First-principles data

crystal; functional; remark; ΔE_rxn (species adsorbed separately) [eV]
elementary step NHNH* → 2NH* on the Ru(10-11) surface; optB88-vdW//rev-vdW-DF2; not checked against measurements; -1.75
bond scission step c-[C(CC)CCH(O)CCHCH]* → c-[CCCH(O)CCHCH]* + C2* on Mo(111); optB88-vdW//rev-vdW-DF2; not checked against measurements; 0.04